Within PET-OMat-S (machine-learned potential), Sc$_2$InN$_3$ (110) (space group I4/mmm) (thickness t = 9.2 Å) is found to have a surface energy of 0.93 J/m2.

Within DFT-PBE, B$_6$N$_3$AsP$_2$ (space group P31m) is found to have a reciprocal of the direction-averaged inverse hole effective mass of 0.366 mₑ and a mixing enthalpy with respect to P3m1 B$_2$NP and P3m1 B$_2$NAs of -0.171 meV per atom.